Simulation summary

Hf3Nb2N5 (R-3m) (-1% uniaxial strain along [1-100]) was studied in PET-OMat-S (machine-learned potential), where its energy relative to the unstrained cell equals 0.843 meV/atom and its uniaxial stress, positive in tension equals -2.487 GPa. CoNi3Si4 (Pm) (+2% uniaxial strain along [010]) was studied in GFN1-xTB (tight binding) (remark: doubtful: it relaxed to a cell whose proportions differ from the given one's by over 8%), where its energy relative to the unstrained cell equals 1.147 meV/atom and its uniaxial stress, positive in tension equals 1.382 GPa. Within DFT (PBE), Pt10AuAlP2 (Pmmm) (+2.25% biaxial strain in the (001) plane, other dimensions held) is found to have an energy relative to the unstrained cell of 20.24 meV/atom and a mean in-plane stress, positive in tension of 8.589 GPa. wurtzite CdS (P63mc) (+2.4% uniaxial strain along [0001]) was studied in PBE+D3, where its energy relative to the unstrained cell equals 2.708 meV/atom and its uniaxial stress, positive in tension equals 1.587 GPa.